Compound & System & Method & Remark & Core-level In 3d binding-energy shift (relative to its element's mean in the defect-free film, mean over 34 sites where that is In) [eV] & Core-level In 3d binding-energy shift (relative to its element's mean in the defect-free film, lowest of 34 sites where that is In) [eV] & Core-level In 3d binding-energy shift (relative to its element's mean in the defect-free film, highest of 34 sites where that is In) [eV] & Core-level In 3d binding-energy shift (relative to its element's mean in the defect-free film, mean over the 13 sites where it's bonded to 3 O) [eV] & Core-level In 3d binding-energy shift (relative to its element's mean in the defect-free film, mean over the 15 sites where it's bonded to 4 O) [eV] & Core-level In 3d binding-energy shift (relative to its element's mean in the defect-free film, mean over the 6 sites where it's bonded to 5 O) [eV] \\
\hline
amorphous In-Ga-Zn oxide (In:Ga:Zn = 5:1:6) & metal with a share of the trapped electrons at interstitial H (charge -1; with two electrons trapped on metals) & HSE06 ΔSCF on r²SCAN geometries & not checked against measurements; a learned potential made the glass; without the cell's charged background, about 0.2 eV higher per unit of positive charge; most sites may ionize in a larger cell; some sites aren't minima in HSE06; most sites include a lasting rearrangement of the glass; most sites are probably less stable than at charge +1 & -0.49 & -0.94 & -0.12 & -0.47 & -0.46 & -0.61 \\